Simulation summary

1. tetragonal Mo5GeB2 [I4/mcm]: anisotropic Eliashberg theory in r2SCAN superconducting temperature by anisotropic Eliashberg theory in r2SCAN 8.7 K
2. (101)-oriented orthorhombic YNi2InO7 surface [Imma], non-spin-polarized: r2SCAN+U (remark: may be polar) surface energy 1.54 J/m²
3. monoclinic Zn7(CN2)6(OH)F [Cm]: r²SCAN electronic permittivity by r2SCAN 3.31
4. ScSbS [P21/m]: r²SCAN volume 24.8 Å³ per atom
5. Ca2Th4P5 [I4/mmm]: r²SCAN least plasma energy over polarisations 1.00 eV, ratio of the second-greatest to the greatest of the three principal plasma energies 1, share of sunlight that a flat surface absorbs 54 %, transmittance of daylight through a film 200 nm thick 3 %, plasmonic quality −ε1/ε2 at 555 nm 0.00, reflectance at 555 nm 21 %
6. Be6SiO8 [Cmc21]: r²SCAN density 3.05 g/cm³, energy above competing phases 50 meV/atom, cohesive energy 6.29 eV/atom
7. BeCo2O4 [P63mc]: r²SCAN shear modulus 148 GPa, Young's modulus 371 GPa
8. monoclinic Se8S [C2]: TASK calculated excess of the least direct gap over the band gap in TASK 0.17 eV
9. hexagonal Sn2WSe2 [P6_3/mmc]: rev-vdW-DF2 density 7.66 g/cm³, energy above competing phases 113 meV/atom, states at Fermi level 0.17 per eV per atom
10. orthorhombic Zn(OH)2 [P2_12_12_1]: HSE assured density-of-states mass of the electrons in HSE06 0.45 mₑ, least vertical distance from the electrons' band to the next, near its edge, in HSE06, up to 5 eV 2.39 eV
11. (310)-oriented chalcopyrite CaGeN2 surface: r²SCAN (remark: may be polar) surface energy 1.68 J/m²
12. tetragonal Li3PtGe2 [I4_1/amd], spin-orbit: if heavy: Eliashberg theory (on r2SCAN's linear response, with PBEsol's spin-orbit correction) coherence length without defects in r2SCAN, with any correction for spin-orbit coupling 929 nm, product of λ and the phonons' mean square energy in r2SCAN, with any correction for spin-orbit coupling 216 meV²